Simulation summary

When a free-standing ZrO2 slab (parent phase: polar orthorhombic Pca21, orientation: (001), cation layers: 8) (polar axis c, bare, faces named by its polarization as cut) is calculated with LDA on r2SCAN+rVV10 geometries (remark: not checked against measurements; the film left that phase as it relaxed, and what it became depends on the search), the slab energy in excess of the bulk crystal divided by the total area of both surfaces is 1.647 J/m², the relative energy with the bulk monoclinic (P21/c) phase set to zero is 383.0 meV per cation and the vacuum level on the side the polarization points toward minus that on the opposite side is 0.00 eV. When a t-HfO2 (001) slab in vacuum (P42/nmc, 6 cation layers) (indexed on a 3.6 × 3.6 × 5.2 Å cell, with 1 NH3 taken up on each face per 25 Å² cell) is calculated with r2SCAN on r2SCAN+rVV10 geometries (remark: not checked against measurements; the film left that phase as it relaxed, and what it became depends on the search), the slab energy in excess of the bulk crystal and free NH3 at 0 K, divided by the total area of both surfaces is 0.426 J/m².